Crystal & Symmetry & Method & Remark & Result \\
\hline
Co$_3$NiCu$_2$ & Amm2 & DFT (PBEsol) & - & calculated E$_g$ 0.00 eV \\
CeAsSb & P4/nmm & TM & doubtful & N(E) within ~0.2 eV of E$_F$ 0.728 states/eV per atom \\